Simulation summary

* NiS in Cmcm: r²SCAN bulk modulus K 110 GPa; vs experiment: NiS (NiAs type, P63/mmc): bulk modulus = 156 GPa (isothermal, powder XRD)
* Cu2P in Fm-3m: r²SCAN bulk modulus K 132 GPa
* CsY₃Zr₅N₉ in P3m1: r2SCAN+rVV10 bulk modulus K 177 GPa
* Y₄PoTe₅ in Fdd2: r2SCAN+rVV10 bulk modulus K 35 GPa
* GaTi8N4 in I4/m: r²SCAN bulk modulus K 181 GPa
* Nb₄FeOs₃Sb₄ in P4̄3m: r²SCAN bulk modulus K 190 GPa
* NiVTcO₇ in P3̄: r2SCAN+U+rVV10 bulk modulus K 58 GPa
* CaPbCdHfO6 in R3: r²SCAN bulk modulus K 135 GPa
* BiNbO₄ in Cc: r²SCAN bulk modulus K 97 GPa
* Ca5Ir2ICl in I4/mcm: PBEsol bulk modulus K 40 GPa
* CuAu-type NbIr: PBEsol bulk modulus K 283 GPa; vs experiment: bulk modulus = 301 GPa (CuAu type)
* Pd₆AlSnSi in P6̄: PBEsol bulk modulus K 174 GPa
* Mn₂SnO₆ in P4₂/mnm: r²SCAN bulk modulus K 233 GPa
* Mn13V2O30 in R-3: r2SCAN+U+rVV10 bulk modulus K 59 GPa
* Pt2SnBi in Pmmn: r2SCAN+rVV10 bulk modulus K 133 GPa
* LaBi₂O₃N in P2₁/m: r2SCAN+rVV10 bulk modulus K 64 GPa